Computed values

[LDA] monoclinic HfO2 (remark: doubtful: it includes the strain energy of another functional's geometry): energy relative to the Pca21 structure = -17.30 meV/atom